DFT results

Crystal  Space group  experimental value  Theory  High-frequency dielectric constant ε_∞ (r2SCAN)
scheelite-type sodium perrhenate  -  -  DFT (r2SCAN)  2.93
triclinic K2 P4 S11  P1, triclinic  -  DFT (r2SCAN)  4.72
tetragonal Mg1 Na1 Sb1  P4/nmm, tetragonal  -  DFT (r2SCAN)  7.65
Ba5Lu2Hf5O18  P3  -  DFT (r2SCAN)  4.28
wurtzite aluminum arsenide  P6_3mc, hexagonal  AlAs (F-43m): electronic permittivity 8.16 (300 K)  DFT (r2SCAN)  8.20
tetragonal Be1 C4 K2  I-42d, tetragonal  -  DFT (r2SCAN)  3.02
La2LuAlO6  R-3  -  DFT (r2SCAN)  4.45
orthorhombic Li1 Po1 Tl1  Pnma, orthorhombic  -  DFT (r2SCAN)  12.89
tetragonal As1 Cl1 Hf1 O4  P4/nmm, tetragonal  -  DFT (r2SCAN)  3.28
CuNbN2  R-3m  -  DFT (r2SCAN)  16.53
monoclinic F7 Sc1 Sr2  P2_1/c, monoclinic  -  DFT (r2SCAN)  2.36
Lu2B4O8(C2O4)  C2  -  DFT (r2SCAN)  2.80
hexagonal Au1 Lu1 O2  P6_3/mmc, hexagonal  -  DFT (r2SCAN)  5.37
orthorhombic Br2 Cl2 Cs2 Sr1  I2_12_12_1, orthorhombic  -  DFT (r2SCAN)  2.71
tetragonal magnesium indium telluride  I-4, tetragonal  -  DFT (r2SCAN)  7.54
cubic Cl2 Hg3 Te2  I2_13, cubic  -  DFT (r2SCAN)  6.70
orthorhombic Li1 Na2 O4 P1  Pmn2_1, orthorhombic  -  DFT (r2SCAN)  2.25
cubic Cl6 Cu1 K2 Rh1  Fm-3m, cubic  -  DFT (r2SCAN)  8.07
monoclinic O7 P2 Te1  Cc, monoclinic  -  DFT (r2SCAN)  3.28
monoclinic Ga1 In1 Te2  C2/m, monoclinic  -  DFT (r2SCAN)  8.03
tetragonal Li1 Lu1 Mo2 O8  I-4, tetragonal  -  DFT (r2SCAN)  4.18
Cs3Sr2Cl7  I4/mmm  -  DFT (r2SCAN)  2.40
Pb2GaBr6Cl  P1  -  DFT (r2SCAN)  4.52
tetragonal Br1 F5 Rb2 Si1  I4mm, tetragonal  -  DFT (r2SCAN)  2.20